Calculated properties

pseudomorphic W/Ta(110); RPBE (remark: the same calculation in r2SCAN+rVV10 missed its lab check on wetting); energy change per atom on transferring metal from its unstrained bulk to monolayer 1 (negative when it wets): 0.34 eV; ΔE per atom for adding monolayer 2 from unstrained bulk metal: 0.08 eV; ΔE per atom for adding monolayer 3 from unstrained bulk metal: 0.10 eV; Δγ = (EML/sub − E_sub − N E_bulk)/A: 0.70 J m⁻²; first-layer binding energy per atom with respect to isolated gas-phase atoms (positive if bound): 7.31 eV; subsurface burial energy of the first monolayer, per atom (negative if burial is favored): -0.36 eV